interstitial O in the near-interface region of the Al2O3/Al0.25Ga0.75N(0001) system, 0.5 Å into the Al0.25Ga0.75N from interface 1, the Ga face, (0001), of Al0.25Ga0.75N against Al2O3, bonded to 1 Al + 3 Ga at charge +2, bonded to 1 Al + 2 Ga at charge -2; r²SCAN (remark: one site in one model; a metastable level in HSE06; includes a wider rearrangement of the stack; the defect moves or rebonds away from this site; its depth differs with its charge; the same calculation in HSE06 missed its lab check); (-1/-2) charge transition level above the VBM of Al0.25Ga0.75N: 2.43 eV
Al vacancy near the interface of Si3N4 deposited on the polar faces of Al0.25Ga0.75N, 1.4 Å into the Al0.25Ga0.75N from interface 2, the N face, (000-1), of Al0.25Ga0.75N against Si3N4, at a site bonded to 4 N; HSE (remark: one site in one model; includes a wider rearrangement of the stack; not converged with the cell's size; this method missed its lab check); (-1/-2) charge transition level above the VBM of Al0.25Ga0.75N: 2.05 eV; CTL (-1/-2) depth below the Al0.25Ga0.75N CBM: 1.67 eV; Fermi level above the amorphous Si3N4 VBM at which charge states -1 and -2 have equal formation energy: 1.58 eV; trap level (-1/-2) below E_C of a-Si3N4: 2.87 eV; (-2/-3) charge transition level above the VBM of Al0.25Ga0.75N: 2.33 eV; CTL (-2/-3) depth below the Al0.25Ga0.75N CBM: 1.39 eV
interstitial oxygen near the interfaces of SiO2 with the two polar faces of Al0.25Ga0.75N, 0.4 Å into the amorphous SiO2 from interface 2, the N face, (000-1), of Al0.25Ga0.75N against SiO2, bonded to 1 N + 1 Si at charge +1, bonded to 1 Al + 1 Ga + 1 Si at charge -2; TASK (remark: one site in one model; a metastable level in HSE06; the same calculation in HSE06 missed its lab check); (0/-1) charge transition level above the VBM of Al0.25Ga0.75N: 2.81 eV